compound  symmetry  system  method  result
WC-type NbN  P-6m2  -  LDA  density of states within about 0.4 eV of the Fermi energy 0.138 states/eV per atom
Hf2Mn  #227  neutral Hf vacancy (14-fold site), 24-atom cell  r²SCAN  density of states within about 0.4 eV of the Fermi energy 0.912 states/eV per atom; spin polarization near E_F -33.43 %; net spin magnetic moment per cell 9.673 Bohr magnetons; maximum local spin moment 2.592 Bohr magnetons
TiRuNiAl  #99  -  GGA-PBEsol  density of states within about 0.4 eV of the Fermi energy 0.462 states/eV per atom
TiGeSi(1 0 0)  #43  4.9 Å film  LDA  density of states within about 0.4 eV of the Fermi energy 0.541 states/eV per atom
FeCoPtNi  #47  Ag at the Co position, 1 in 8  GGA-PBE  density of states within about 0.4 eV of the Fermi energy 0.750 states/eV per atom; spin polarization near E_F -48.00 %; net spin magnetic moment per cell 43.77 Bohr magnetons; maximum local spin moment 2.986 Bohr magnetons
RhCo3Ni  #44  -  GGA-PBEsol  density of states within about 0.4 eV of the Fermi energy 1.278 states/eV per atom; spin polarization near E_F -36.50 %; maximum local spin moment 1.717 Bohr magnetons; alloy formation enthalpy from the Immm parent compounds RhCo4 and RhNi4 -7.629 meV atom⁻¹
ZrTiVN3  #156  Cl at the N position (next to 3 Ti and 3 V), 16.7% Cl  GGA-PBE  density of states within about 0.4 eV of the Fermi energy 0.536 states/eV per atom
Ru2GeSi  P4/mmm  As substituting for Si, 25% As  LAK  density of states within about 0.4 eV of the Fermi energy 0.223 states/eV per atom